DFT (r2SCAN) run on Ta-Co compound TaCo (R-3m) finished: Ta-5d N(E_F) per eV per Ta atom = 0.77, Co-3d N(E_F) per eV per Co atom = 0.76
DFT (r2SCAN) run on YGa2 (Imma) finished: Y-4d N(E_F) per eV per Y atom = 0.90, Ga-4s N(E_F) per eV per Ga atom = 0.024, Ga-4p N(E_F) per eV per Ga atom = 0.22
DFT (r2SCAN) run on Y-Cu-Ag compound YCuAg (C2/m) finished: Y-4d N(E_F) per eV per Y atom = 0.75, Cu-3d N(E_F) per eV per Cu atom = 0.063, Ag-4d N(E_F) per eV per Ag atom = 0.030
DFT (r2SCAN) run on La-Ag-In compound La2Ag3In (Fmmm) finished: La-5d N(E_F) per eV per La atom = 1.15, La-4f N(E_F) per eV per La atom = 0.14, Ag-4d N(E_F) per eV per Ag atom = 0.054, In-5s N(E_F) per eV per In atom = 0.037, In-5p N(E_F) per eV per In atom = 0.83